Computed values

Formula	Space group	Case	Functional	Result
Y4Ga2N	I4/mmm	-	r²SCAN+D3(BJ)+SOC	average DOS within approximately ±0.2 eV of the Fermi level 0.468 states/eV per atom
Co5Te6	R-3	(10-11) surface, 5.4 Å film	HSE06	average DOS within approximately ±0.2 eV of the Fermi level 0.419 states/eV per atom
ZrSi2	Cmcm	(100) surface, 5.5 Å film	PBEsol	average DOS within approximately ±0.2 eV of the Fermi level 0.801 states/eV per atom
Sc4PdZnGa2	R-3m	(11-20)-oriented surface, slab thickness = 11.7 Å	GAM	average DOS within approximately ±0.2 eV of the Fermi level 0.816 states/eV per atom
ZrIrSi	-	slab model of the (100) surface, ~13 Å thick, outermost Si replaced by Ge	optB88-vdW	average DOS within approximately ±0.2 eV of the Fermi level 0.672 states/eV per atom
TiRh$_{5}$	Cmmm, no. 65	-	vdW-DF3-opt1	average DOS within approximately ±0.2 eV of the Fermi level 1.093 states/eV per atom
(110) fluorite-type PtSn$_{2}$ surface	-	6.8 Å thick	HSE12s+SOC	average DOS within approximately ±0.2 eV of the Fermi level 0.510 states/eV per atom
In$_{3}$Se$_{4}$	R$\bar{3}$m, no. 166	2D sheet, 2L	r²SCAN+D3(BJ)-ATM+SOC	average DOS within approximately ±0.2 eV of the Fermi level 0.161 states/eV per atom
(010) Ti$_{2}$VSi$_{2}$Ge surface	Cmmm, no. 65	4.3 Å thick	r²SCAN+rVV10	average DOS within approximately ±0.2 eV of the Fermi level 0.611 states/eV per atom
LaMn2GeSi	I4mm	-	r²SCAN	average DOS within approximately ±0.2 eV of the Fermi level 0.614 states/eV per atom; electron spin polarization in an energy window around E$_{F}$ -52.84 %; largest local magnetic moment (spin contribution) 3.880 μ_B
(001) NbCo surface	Pnma, no. 62	10.0 Å thick	r²SCAN	average DOS within approximately ±0.2 eV of the Fermi level 0.752 states/eV per atom
Co	P6/mmm	(0001) surface, 11.2 Å film	LDA	average DOS within approximately ±0.2 eV of the Fermi level 1.158 states/eV per atom; electron spin polarization in an energy window around E$_{F}$ -48.00 %; largest local magnetic moment (spin contribution) 1.716 μ_B; magnetocrystalline anisotropy energy E$_{MCA}$ (positive favors an easy axis) -0.083 meV atom⁻¹; areal magnetocrystalline anisotropy energy density of the film (easy axis positive) -1.443 mJ/m²; orbital magnetic moment of the most magnetic element 0.063 μ_B